rhodium silicide RhSi [P2₁3, no. 198], antisite Si on the Rh sublattice / PBEsol + dilute-defect thermodynamics (remark: not checked against measurements) / effective formation energy at 300 °C in the stoichiometric crystal: 3.81 eV / apparent defect formation energy at 300 °C, 0.2 at.% excess Rh: 5.79 eV / apparent defect formation energy at 300 °C, 0.2 at.% excess Si: 1.18 eV